When an O atom (neighbours Ga at 1.81 Å (which has 4 O), In at 2.04 Å (4 O), Zn at 2.40 Å (5 O); 3.43 Å from the defect) at an O vacancy (charge 0; the missing O was bonded to 1 In and 2 Zn; nearest metals In at 2.0 Å, Zn at 2.2 Å, Zn at 2.6 Å, Ga at 3.1 Å and Ga at 3.3 Å) in a-InGaZnO₄ (low density, 4.75 g/cc) is calculated with r2SCAN (remark: such values missed their lab check; a learned potential made the glass; includes a lasting rearrangement of the glass), the NQCC C_Q for ¹⁷O is 4.71 MHz and the η_Q is 0.88.